Computed values

Compound & Symmetry & System & Functional & Remark & Shortest interatomic distance from Re in the bulk crystal (charge state -1) [Å] & q_Löwdin(Re), bulk, defect charge -1 [e] \\
\hline
Si (silicon) & Fd3̄m & Re dopant at an Si lattice site, 1/2⟨110⟩{001} Lomer edge dislocation,, Burgers vector 1/2⟨110⟩, line along ⟨110⟩, glide plane (001), core structure: 5/7 ring, one defect per 15.4 Å of line & r2SCAN & the crystal between the cell's cores is strongly sheared & 2.34 & 0.06 \\